Calculated properties

Compound & Symmetry & Method & Result \\
\hline
Rb2CdNp3O12 & C2/c & r²SCAN & formation enthalpy -2.5 eV per atom \\
LiVO2(TeO3) & P212121 & r²SCAN & B/G ratio 1.33; longitudinal elastic wave velocity (v$_l$) 4.29 km s⁻¹; speed of sound (transverse waves) 2.63 km s⁻¹; average elastic wave velocity v$_m$ 2.90 km s⁻¹; Debye temp. 370 K; theoretical minimum κ$_L$ 0.97 W/m-K \\
Mo$_2$P$_4$O$_{15}$ & No. 4 & r2SCAN+U shifted to the HSE06 gap & direct optical absorption onset E$_{onset}$ at 1 μm⁻¹ 3.31 eV; calculated absorption onset relative to the band gap 0.01 eV; direct optical absorption onset E$_{onset}$ at 10 μm⁻¹ 4.82 eV; direct absorption coefficient at 589 nm 0.00 per μm; photovoltaic efficiency limit of a 0.5 μm film from direct optical transitions 1.2 % \\
ScRh6In5 & Cmmm & r²SCAN & V/N 16 A^3/atom \\
GdY$_{15}$O$_{24}$ & No. 5 & r²SCAN & B/G ratio 2.26; longitudinal elastic wave velocity (v$_l$) 6.74 km s⁻¹; speed of sound (transverse waves) 3.55 km s⁻¹; average elastic wave velocity v$_m$ 3.97 km s⁻¹; Debye temp. 480 K; theoretical minimum κ$_L$ 1.3 W/m-K \\
Ba$_6$RhS$_2$Br$_3$ & No. 12 & HSE & calculated bandgap energy 0.0 eV \\
Sc6N2S & C2/m & r²SCAN & G-modulus 40.0 GPa; Young modulus 104 GPa; negative ratio of transverse to axial strain 0.30; ρ$_{calc}$ 3.45 g/cm³; incompressibility K 85.8 GPa; universal anisotropy 4.0 \\
Cu$_3$TeS$_3$Br & No. 160 & r2SCAN + SOC & valence-band spin splitting 0.00 meV; spin-splitting parameter α of the valence band 0.11 eV Å; spin splitting Δ$_{CB}$ 0.00 meV \\
manganese(III) phosphate & No. 2 & r2SCAN+U & mean local plus induced spin moment per Mn atom 4 μ_B \\
Y$_5$Si$_3$C & No. 193 & r²SCAN & shortest Y–C distance 2.48 angstrom; shortest Y–Si distance 3.01 angstrom \\
KMnScS3 & Cmcm & r2SCAN shifted to the HSE06 gap & refractive index n (λ → ∞) 2.29; electronic part of the relative permittivity (ε$_{el}$) 5.23; refractive index at 589 nm 2.45; optical birefringence (λ → ∞) 0.258; Δn at 589 nm 0.377; ν$_d$ 8.5 \\
CuNiF$_4$ & No. 7 & r2SCAN+U shifted to the HSE06 gap & refractive index (589 nm, 36° from c) 1.55; real part of the refractive index for E ∥ b at 589 nm 1.56; refractive index n at 40° from [100] (λ = 589 nm) 1.59 \\
Pd2Ag5Au5 & C2/m & r²SCAN & R at λ = 450 nm 53 %; R at λ = 550 nm 62 %; R at λ = 633 nm 69 %; R at λ = 650 nm 70 % \\
Hf$_2$PdAl$_3$ & No. 194 & r²SCAN & electronic density of states at the Fermi level N(E$_F$) 0.59 per eV per atom \\
TlSr$_4$Al$_2$O$_9$ & No. 139 & r²SCAN & CIELAB lightness L* 36; redness (a*) 15; b* value -6; chroma C* 16 \\
Ca$_6$ZnIn & No. 139 & r²SCAN & formation enthalpy -0.2 eV per atom \\